formula  symmetry  system  method  V0 (RPBE) [A^3/atom]  RPBE formation energy [eV per atom]
monoclinic Sr4Lu6O13  P2_1/m  compare: mixture  RPBE  15.11  -3.048